{"compound": "am-InGaZnO4", "system": "Ga atom (bonded to 4 O; 2.63 Å from the defect) at an O vacancy (charge +2; the missing O was bonded to 2 Ga and 1 Zn; nearest metals Ga at 2.1 Å, Zn at 2.2 Å, Ga at 2.6 Å, Zn at 3.0 Å and In at 3.2 Å)", "method": "LAK on r²SCAN geometries", "remark": "such values missed their lab check; a learned potential made the glass", "⁷¹Ga quadrupolar coupling constant C_Q [MHz]": 18.2}